formula  symmetry  method  lowest optical-branch frequency at the BZ center (negative for an imaginary mode) [1/cm]
W2CoGa  Fm-3m  PET-OMat-S (machine-learned potential)  44.70